Simulation summary

The reaction C4H12NOSi* + H2O → C4H13NOSi + OH* at a full inhibitor layer of bis(dimethylamino)dimethylsilane (bound by SiMe2(NMe2)2 + H* → SiC4H12N* + C2H7N; 2.0 per nm²) on amorphous TiO2 with 4.1 OH per 100 Å² of surface (1.46 nm² supercell) was studied in r²SCAN+rVV10 (remark: one patch of a glass that a learned potential made), where its bond distance of the new H-O bond in the final state equals 0.97 Å and its bond distance of the new O-Ti bond in the final state equals 1.82 Å.